First-principles data

compound & space group & case & functional & remark & result \\
\hline
polar-oriented Al$_{0.25}$Ga$_{0.75}$N with SiO$_{2}$ overlayers & - & O atom (bonded to 1 Si at 1.60 Å and 1 Ga at 1.81 Å with an angle of 120°; 3.1 Å from the defect's centre; 0.9 Å into the amorphous SiO2 from the interface at the metal face (0001) of Al0.25Ga0.75N) at a Ga dangling bond (backed by three N) (charge 0; spin moment 1 μB; 0.5 Å into the Al0.25Ga0.75N from the interface at the metal face (0001) of Al0.25Ga0.75N) in a stack & PBEsol ΔSCF on HSE06 geometries & atoms' shifts narrowly missed their lab check; one small model of the interface & initial-state part of ΔE$_{B}$(O 1s) w.r.t. the mean E$_{B}$ of interior sites in amorphous SiO$_{2}$ with the defect absent -0.61 eV; core-hole screening part of the oxygen 1s XPS peak shift from the mean position inside the defect-free amorphous SiO$_{2}$ layer -0.98 eV \\
3C-SiC & - & Ag substituting for Si (Ag$_\text{Si}$), 3C polytype, charge -2, spin 1/2, about C3v symmetry, nucleus: Si with 4 C at 1.84 to 1.91 Å, 1.84 Å from the atom with the most spin, mean of 3 alike & hybrid DFT (HSE06) & the isotropic part lacks core polarization & isotropic HFCC of ²⁹Si 22.7 MHz; ²⁹Si dipolar hyperfine coupling T (A∥ = a$_{iso}$ + 2T) 0.24 MHz \\
F-covered Ag(111) at a coverage of 20.8 F atoms/nm², starting from the clean surface & - & removal of one surface atom as Ag(g), 0.86 nm² cell & r2SCAN+rVV10 & not checked against measurements; a rebuilt layer, which a real surface needn't reach; an upper bound & minimum removal energy over the sites sampled, any ligands coming from the surface 3.65 eV \\
Ga$_{3}$AlP$_{4}$ & P$\bar{4}$3m & Ta substituting for Ga (Ta$_\text{Ga}$), an ordered alloy & DD-RSH-CAM & spin-orbit coupling matters here, and is left out; less sure for a partly filled d or f shell; a charge may not be stable & E(0/-1) - E$_{VBM}$ 2.28 eV; E$_{CBM}$ - E(0/-1) 0.10 eV \\
the gas-phase dissociative ionization e⁻ + AlH(NMe2) → AlH + NMe2⁺ (rearranged) + 2 e⁻ & - & - & r2SCAN-D4//ωB97X-D3(BJ) & not checked against measurements & thermochemical threshold E$_{th}$(0 K) 8.61 eV \\
SiH$_{3}$SiH$_{2}$ coadsorbed with a pre-existing acetylacetonate adlayer (2.6 acac per nm²) on a Co/Si-terminated CoSi(100) slab & - & 1.56 nm² cell, acac: acetylacetonate & rev-vdW-DF2 & - & smallest bond length between Si of the adsorbate and Co of the surface 2.26 angstrom; shortest Si_ads–Si_surf distance 2.73 angstrom; smallest bond length between H of the adsorbate and Co of the surface 1.54 angstrom; r$_{max}$(Si–H), adsorbate-internal bonds 1.82 angstrom; Si-Si bond length of the adsorbed species 2.40 angstrom \\
Ti$_{2}$CN & I4$_{1}$/amd & O in an interstitial position (O$_\text{i}$), most stable site, O takes a site of N and pushes that atom out, O next to 6 Ti and 1 C, one N atom moved from its own site to a site of C, host C displaced off the lattice sites, O taken from O2 gas & DFT (r2SCAN) & not checked against measurements; the lowest interstitial has a host atom off its site, which may take a high barrier to reach; in the undisturbed crystal it would dissolve less, bind to vacancies much more strongly and perhaps move faster & dissolution energy neglecting zero-point vibrations 0.73 eV; dissolution energy including zero-point vibrational energy 0.75 eV \\
tungsten (110) (clean starting surface, added chlorine coverage 7.1 nm⁻²) & - & recoil ejection of WCl from the surface, kick along the outward normal to the group WCl as a whole with ligands that it shared with its neighbours, which has 10 W-W, 1 W-Cl and 2 Cl-W bonds to the surface and whose W lies 1.93 Å below the highest atom, 0.85 nm² cell at 0 K, one trajectory after a recoil of 12.68 eV & r2SCAN molecular dynamics & - & net restoring force F acting on the recoiling WCl at 176.33 fs 1.50 eV/Å; net restoring force F acting on the recoiling WCl at 241.58 fs 0.72 eV/Å; net restoring force F acting on the recoiling WCl at 330.89 fs 0.22 eV/Å \\
Mg occupying Al sites at the (211) twin boundary of θ-CuAl$_{2}$ & - & one solute atom per 0.74 nm² & DFT (r2SCAN) & not checked against measurements & Rice-Wang change in work of separation per solute atom, solute at its most stable site on either fracture surface (negative if embrittling) -0.11 eV; change in work of separation per area, solute in the most favourable surface site on either side of the fracture -0.02 J/m^2; solute segregation energy to the free surface of CuAl$_{2}$, substitutional bulk reference, most favourable site on either fracture surface (negative favours segregation) -0.41 eV \\
SiO$_{2}$(101) (α-cristobalite, 4.9 single silanols/nm²) & - & reaction O-AlMe2* + H2O2 → O-AlMe(OMe)* + H2O (oxidant's insertion; following O-H* + AlMe3 → O-AlMe2* + CH4; the grafted Al is bonded to one O and one OH of the surface), 1.63 nm² cell & HSE06-D3(BJ)//r2SCAN+rVV10 with a ωB97M-V cluster correction & not checked against measurements & adsorption energy E$_{ads}$ of the reactant (negative = exothermic) -0.77 eV; reaction energy from separated reactants to separated products -4.30 eV; ΔE (separated reactants → adsorbed products, before desorption) -4.89 eV; energy required to desorb the gaseous product 0.59 eV \\
reaction RhO(EtCp)* → Rh(EtCp)* + O* on Rh(100) & - & - & optB88-vdW//rev-vdW-DF2 & the same calculation in rev-vdW-DF2 missed its lab check; a bond is so stretched that an adsorbate may be little more than its pieces & E$_{a}$ from the adsorbed reactant 0.36 eV \\
bare a-Al$_{2}$O$_{3}$ surface & - & surface Al atom (bonded to 4 O; 2.4 Å below the adsorbate-free surface's top heavy atom) beside intact adsorbed BCl3, coverage 0.90 per nm² & PBEsol ΔSCF on r2SCAN+rVV10 geometries & its lab check passed, but had no case like this; one small patch, and a learned potential made the glass; at best metastable, as a reacted form is lower; a bond of the surface opens & Al 2p3/2 binding energy shift relative to the substrate peak 0.21 eV \\
amorphous In-Ga oxide (In:Ga = 2:1) & - & Ga atom (bonded to 4 O at 1.82 to 1.92 Å), defect-free, quenched sample 7 & LAK on r2SCAN geometries & such values missed their lab check; a learned potential made the glass & gallium-71 quadrupolar coupling C_Q 22.6 MHz \\
AlH2(N(CH3)3) adsorbed on Al/Cu-terminated η2-CuAl(001) (axes b < c < a) & - & - & RPBE//rev-vdW-DF2 & the same calculation in rev-vdW-DF2 missed its lab check & ΔE$_{form}$ (ref. Al(s), CH$_{4}$(g), NH$_{3}$(g), H$_{2}$(g)) 2.43 eV \\
the gas-phase reaction Zn(C2H5)2 → Zn(C2H5) + C2H5 & - & - & a collision-limit estimate on r2SCAN-D4//PBE0-D3(BJ) with Lindemann falloff & not checked against measurements & lg(k$_{upper}$ / s⁻¹) at 300 °C, 100 Pa of N$_{2}$ -3.4 \\
gaseous Ni(allyl) & - & name: (allyl)nickel & binary-encounter-Bethe (BEB) theory on G0W0 levels//ωB97X-D3(BJ) & not checked against measurements & Maxwellian electron-impact ionization rate coefficient at T$_{e}$ = 2 eV 9.3e-16 m³/s; Maxwellian electron-impact ionization rate coefficient at T$_{e}$ = 3 eV 5e-15 m³/s; Maxwellian electron-impact ionization rate coefficient at T$_{e}$ = 5 eV 2.4e-14 m³/s; Maxwellian electron-impact ionization rate coefficient at T$_{e}$ = 10 eV 1e-13 m³/s \\